formula, space group, case, functional, remark, enthalpy per atom relative to the unsheared state at a shear strain of 10.5% [meV per atom], enthalpy per atom relative to the unsheared state at a shear strain of 14% [meV per atom], enthalpy per atom relative to the unsheared state at a shear strain of 17.5% [meV per atom], enthalpy per atom relative to the unsheared state at a shear strain of 21% [meV per atom], enthalpy per atom relative to the unsheared state at a shear strain of 24.5% [meV per atom]
Ru, "Fm-3m, #225", "sheared along [11-2] on the (111) plane with hydrostatic pressure held at 8 GPa, remaining stresses relaxed, stress and strain referenced to the hydrostatically compressed crystal", r2SCAN, past the first instability in r2SCAN, 72.7, 128.1, 194.6, 267.8, 341.6